Calculated properties

| compound | symmetry | system | method | remark | result | experiment |
|---|---|---|---|---|---|---|
| TiTa3C3Si(010) slab | Cm | 7.6 Å film | WC | - | density of states within about 0.2 eV of the Fermi level 0.495 states/eV per atom | - |
| chalcopyrite cadmium tin phosphide | - | N_P, 1 in 16 | HISS | - | theoretical widest gap near the Fermi level 1.356 eV; theoretical gap between filled and empty levels 1.356 eV | undoped CdSnP2 (chalcopyrite, I-42d): band gap 1.17 eV (direct, lowest interband transition A) |
| tantalum niobium vanadium carbide (Ta3Nb2VC6) | C2/m | Va_Nb^{0}, 36-atom cell, from the pure elements | rev-vdW-DF2 | doubtful: it includes the strain energy of another functional's geometry | formation energy 4.3 eV | - |
| calcium iron nickel silicide (CaFeNiSi2) | I-4m2 | (100) facet, 11.6 Å film | WC | - | density of states within about 0.2 eV of the Fermi level 0.634 states/eV per atom; spin polarisation near the Fermi level -6.48 %; largest spin moment on one atom 2.150 μB | - |
| TaMo6 | R-3m | (10-11) surface, 7.6 Å film | DFT (r2SCAN) | - | density of states within about 0.2 eV of the Fermi level 0.884 states/eV per atom | - |
| titanium boride (Ti3B2) | P4/mbm | vanadium substitutional on titanium (12-fold site), 1 in 18 | TPSS | doubtful: it includes the strain energy of another functional's geometry | substitution energy -0.2 eV | - |
| RbO2F2 | C2/m | (010) surface, 8.8 Å film | DFT-PBEsol | - | electron affinity 5.3 eV | - |
| Y3Sc2AlPN5 | P1 | far pair | DFT-PBEsol | - | interaction energy of the pair (negative for attraction) 0.415 eV | - |
| Cd2BeSeTe2(010) slab | Imm2 | 8.5 Å film | hybrid DFT (HSE06) | - | theoretical band gap 2.0 eV | - |
| Pb6S2Te3Se | Cm | - | HISS | - | theoretical band gap 1.2 eV | - |
| thallium manganese tin chloride (Tl2MnSnCl6) | R-3 | - | PBEsol+DMFT | not the ground state | theoretical band gap 3.0 eV | - |
| intermetallic Cu8Au | Immm | - | EAM (force field) | - | volume 12 Å³/atom | - |
| HfTaS2Te2 | P3m1 | neutral Hf vacancy, 24-atom cell | DFT (LDA) | - | density of states within about 0.4 eV of the Fermi level 0.518 states/eV per atom | - |
| SrMg4O5 | C2/m | - | DFT (r2SCAN) | - | mean distance from Mg to its 5 nearest neighbours 2.110 Å | - |
| alpha-yttrium fluorosulfide(100) slab | - | 9.3 Å film | SG4 | - | theoretical smallest direct gap 1.970 eV | - |
| La2AsSe | I41/amd | v_Se^{0}, 32-atom cell | DFT (r2SCAN) | - | density of states within about 0.4 eV of the Fermi level 0.461 states/eV per atom | - |
| nickel zinc germanide (Ni6Zn2Ge) | - | (10-10) film, about 12 Å thick (on the ordered crystal's own axes), with Pd for the outermost Ni | HISS | - | work function 4.7 eV | - |
| intermetallic CrPt5(010) slab | Cmmm | 17.5 Å film | MS-PBEl | - | net magnetic moment 0.5 μB/atom | - |
| ZrS3 | P21/m | Al substituting for Zr, 1 in 8 | r2SCAN+rVV10 | - | net spin moment of the cell 1 μB; largest spin moment on one atom 0.147 μB | - |
| MoBiF6 | R-3 | (10-10) surface, 4.9 Å film | DFT-PBEsol | - | electron affinity 3.7 eV | - |
| intermetallic Rh2Cu | P-3m1 | Cu_Rh^{0}, 27-atom cell, Rh-rich | DFT-PBEsol | - | formation energy 0.0 eV | - |
| cuprite (cuprous oxide) | - | - | GW (G0W0 from r2SCAN) | - | theoretical widest gap near the Fermi level 1.263 eV; theoretical gap between filled and empty levels 1.263 eV | band gap 2.1 eV (direct) |
| intermetallic MgPt5Sn | P4/mmm | Mg_Pt^{0} (12-fold site), 28-atom cell, from the pure elements | TM | doubtful: it includes the strain energy of another functional's geometry | formation energy -1.0 eV | - |
| calcium yttrium sulfide (CaYS2) | P4/mmm | (110) facet, 5.5 Å film | MVS | doubtful | work function 2.0 eV | - |